Simulation summary

Formula & Space group & System & Theory & Remark & Result \\
\hline
rhombohedral TlAsF$_{6}$ & R-3, No. 148 & - & r2SCAN & - & formation energy -2.34 eV/atom \\
monoclinic Ga$_{3}$Al$_{3}$AsSb$_{5}$ & Pm, No. 6 & tin substituting for gallium (site 1 of 3), 1/6 substitution & LDA & doubtful: it includes the strain energy of another functional's geometry & substitution energy E$_{sub}$ 0.89 eV \\
monoclinic InSbS & Cm, No. 8 & atomically thin sheet, 1-layer-thick film & TASK & doubtful & m$_{e}$* 0.44 mₑ \\
Pt5NiGe4 & Amm2 & - & PBEsol & - & K$_{0}$ 186 GPa \\